Calculated properties

Task: estimate the LDA result for monoclinic Ni₂PtPdTe₈ in C2/m, No. 12 (remark: doubtful: it includes the strain energy of another functional's geometry).
Answer: formation energy referenced to the P2/m phases of PtNiTe₄ and PdNiTe₄ 0.605 meV/atom